Simulation summary

[DFT (r2SCAN)] orthorhombic LiIn(CN2)2 in Pbcn: electron effective mass m* = 1.20 m_e